formula, space group, system, functional, solute local moment [μ_B], total magnetization change on defect formation [μ_B]
hcp cobalt, P6_3/mmc, substitutional niobium, RPBE, -0.6, -4.9
nickel, -, substitutional phosphorus, DFT-PBEsol, 0.0, -2.7